ωB97M-V//r²SCAN+rVV10 gives the reaction O-H* + Ru(EtCp)2 → O-Ru(EtCp)* + EtCpH (Ru(EtCp)2 = bis(ethylcyclopentadienyl)ruthenium) at a full inhibitor layer of acetic acid (bound by AcOH + OH* → C2H3O2* + H2O; 3.4 per nm²), less one molecule per cell, on amorphous SiO2 with 4.1 OH per nm² (1.45 nm² cell) (remark: not checked against measurements; one patch of a glass that a learned potential made; the slab has a lower form) an energy of the transition state with respect to the separated reactants of 1.41 eV, a ΔE‡ (from the adsorbed state) of 2.27 eV, a ΔE_r for forming the adsorbed products from the non-interacting reactants of 0.63 eV and a reaction energy including product desorption, relative to the separated reactants of 1.89 eV.